DFT results

[HSEsol] UKS3 (Pnma): energy of formation = -1.6 eV per atom
[r2SCAN+U] MoWO3 (R3c): energy of formation = -1.7 eV per atom
[r2SCAN] NbTiBiSrO6 (F-43m): energy of formation = -2.6 eV per atom
[r2SCAN] Bi2TeS2 (R3m): energy of formation = -0.4 eV per atom
[r2SCAN] Y2VO8As (I-4m2): energy of formation = -3.0 eV per atom
[optB88-vdW] Sn3PtS8 (P-3m1): energy of formation = -0.5 eV per atom
[r2SCAN] CaTa2CN2 (P63/mmc): energy of formation = -1.2 eV per atom
[r2SCANh] ordered Cd0.25Zn0.75SiAs2 (P-4): energy of formation = -0.3 eV per atom